Computed values

Within r²SCAN, Na6Sr4TaSbO12 [F222] is found to have a shear modulus of 52 GPa and a Young's modulus of 130 GPa.

Within r²SCAN, Zr2Mo2C3 [C2/m] is found to have a shear modulus of 115 GPa and a Young's modulus of 294 GPa.

rhombohedral Fe31 O48 [R3] was studied in r2SCAN+U, where its net magnetic moment equals 0.0 μB/atom.

cubic La1 Li3 N2 [Ia-3] was studied in r²SCAN, where its density equals 3.93 g/cm³, its energy above competing phases equals 1 meV/atom and its cohesive energy equals 3.85 eV/atom.